Formula & Space group & Theory & r2SCAN+U Reuss bulk modulus B$_{R}$ at 300 K [GPa] \\
\hline
AlCrB$_{2}$O$_{6}$ & R-3, rhombohedral & r2SCAN+U, Reuss's bound at 300 K & 205 \\
spinel MnLi$_{2}$Cl$_{4}$ & - & r2SCAN+U, Reuss's bound at 300 K & 29 \\